Computed values

| crystal | symmetry | case | theory | remark | result |
|---|---|---|---|---|---|
| aqueous equilibrium [Hg(SO4)(H2O)5] + SO4²⁻ ⇌ [Hg(SO4)2(H2O)4]²⁻ + H2O | - | ligand, in any protonation state: sulfate | PBE0-D3(BJ)/SMD//B3LYP-D4 with no outer waters | the same calculation in ωB97M-V/SMD missed its lab check; the method's mean absolute error on like measurements is 10.0 log units | log stability constant (log₁₀ K) at 25 °C 8.2 |
| an extra H atom in amorphous Ru37Ta37N26 | - | mean over cells, without zero-point energy | PBEsol on rescaled r2SCAN geometries | not checked against measurements; for H in metallic glasses such barriers are mostly above the measured ones; a learned potential made the glass | E$_a$,perm (per atom, vs. H$_2$ gas) 0.32 eV; activation energy of the diffusion coefficient 0.77 eV |
| reaction RhCp(CO)2(g) + 11/8 O2(g) → Rh(s) + 3/4 CpH(g) + 5/4 CO2(g) + 2 CO(g) + 1/4 H2O(g) | - | - | r2SCAN+rVV10//rev-vdW-DF2 | this method missed its lab check, putting depositions too far uphill | electronic contribution to the reaction energy -4.15 eV; free energy change of the reaction at 200 °C, 1 bar of each gas -5.45 eV; free energy change of the reaction at 300 °C, 1 bar of each gas -5.70 eV; free energy change of the reaction at 400 °C, 1 bar of each gas -5.95 eV |
| Ti$_2$AlC | P6$_3$/mmc | migration of the Pt interstitial | r²SCAN | - | QTAIM charge of Pt in the ground-state configuration -3.51 e; Pt magnetic moment in the lowest-energy configuration 0 μ_B; ΔV$_{rel}$ (ground state) 13.5 Å3; shortest Pt-Al distance in the lowest-energy state 2.31 Å; shortest Pt-Ti distance in the lowest-energy state 2.85 Å |
| titanium(III) nitride (TiN) | Fm$\bar{3}$m | in shear on (111) along [1-10], other stresses relaxed | RPBE | past the first instability in r2SCAN | shear stress based on instantaneous area at a shear strain γ of 21% 28.7 GPa; shear stress based on instantaneous area at a shear strain γ of 24.5% 29.1 GPa; shear stress based on instantaneous area at a shear strain γ of 28% 28.2 GPa |
| La-doped ZnO (P63mc, 1.39% of Zn sites substituted, 5.9×10²⁰ cm⁻³) | - | periodic array of neutral dopants, at the undoped r2SCAN lattice, no spin-orbit coupling | TASK on r2SCAN geometries | the same calculation in HSE06 missed its lab check | BM shift (undoped host, RBA, same electron density n) 0.882 eV; electron optical mass (pristine host, rigid-band model, same carrier concentration) 0.398 m_0; unscreened plasma energy of the undoped host in the rigid-band approximation at the same electron concentration 1.43 eV |
| self-trapped holes (a peroxide at charge +2) in amorphous In-Zn oxide (In:Zn = 5:1) | - | on atoms within a few Å of an O site at the top of the valence band, originally bonded to In at 2.16 Å, In at 2.16 Å, In at 2.25 Å, In at 2.49 Å | HSE | a learned potential made the glass; not checked against measurements, and a related check on crystals missed; a single hole may be bound too weakly; one site in one model | correlation energy U including structural relaxation -0.51 eV |
| ligand-exchange pathway from HfI$_4$ + In(CH$_3$)$_3$ to Hf(CH$_3$)I$_3$ + In(CH$_3$)$_2$I in the gas phase | - | - | PW6B95-D3(BJ)//ωB97X-D3(BJ) | not checked against measurements | ΔH of reaction at 298 K -8.5 kJ/mol |
| AlSb | F-43m | B on Al's site, neutral | PBEsol (partly with r2SCAN force constants) + T-matrix | not checked against measurements | f$_{res}$,min from the phonon scattering phase shifts, sharp or broad resonance 2.9 THz |
| sinoite (disilicon dinitride oxide) | - | P–Al complex ($\mathrm{P_{Si}}$–$\mathrm{Al_{Si}}$), charge +1, spin 1/2, about C1 symmetry, nucleus: P with 1 O at 1.52 Å and 3 N at 1.64 to 1.65 Å, part of the defect, 4.05 Å from the atom with the most spin | PBEsol on HSE06 geometries | - | net unpaired spin inside the atomic Voronoi polyhedron 0.000 electrons |
| the gas-phase dissociative ionization e⁻ + Sn(tBu)(NMe2) → Sn(tBu) + NMe2⁺ (rearranged) + 2 e⁻ | - | - | ωB97M-V//ωB97X-D3(BJ) | not checked against measurements | thermodynamic threshold (T = 0 K) 8.38 eV |
| OH-terminated α-Al$_2$O$_3$(0001) with a bridging-OH coverage of 15.3 per nm² | - | reaction O-H* + MnCp2 → O-Mn(C5H5)* + CpH (first ligand exchange), 1.37 nm² cell | HSE06-D3(BJ)//r2SCAN+rVV10 | r2SCAN+rVV10 missed its lab check on barriers; a higher saddle may lie on the way; a spin crossing wasn't calculated; the saddle covers only a later part of the step | activation energy with respect to the adsorbed reactant 0.17 eV; transition-state energy relative to the separated reactants -0.45 eV |